Crystal, Space group, Case, Functional, Strain perpendicular to the (0001) plane [%]
NaUO4, "R-3m, #166", +3.6% biaxial strain in the (0001) plane, DFT-r2SCAN, -3.620
Co3Pt2, "P-3m1, #164", +1.5% biaxial strain in the (0001) plane, DFT-PBEsol, -1.114